Calculated properties

| Crystal | Symmetry | Functional | Result |
|---|---|---|---|
| tetragonal BaPtRhSn2 | P4/nmm, #129 | r2SCAN meta-GGA | plasma frequency 3.61 eV; rms Fermi velocity 4.36 ×10⁵ m/s; resistivity times mean free path 18.2 ×10⁻¹⁶ Ω m²; lowest plasma frequency 2.38 eV; highest plasma frequency 4.09 eV; resistivity times mean free path along best axis 14.1 ×10⁻¹⁶ Ω m² |
| monoclinic K3ScSe6U2 | C2/m, #12 | HSE06 hybrid DFT | calculated band gap 0.9 eV |